According to hybrid DFT (HSE06), a two-dimensional crystal of ZrTiN₂I₂ (No. 25) (number of layers: 2) has a calculated band gap of 1.08 eV.